Computed values

Formula	Symmetry	Method	Modulus of rigidity [GPa]	E [GPa]
MgZr$_2$O$_5$	Cmcm	r2SCAN meta-GGA	63	166
AgRhTe$_4$	P2/m	r²SCAN+rVV10	26	65
HfCuSi	Pnma	r2SCAN meta-GGA	95	239
Ba$_3$Cr$_2$O$_8$	R$\bar{3}$m	r²SCAN+rVV10	37	98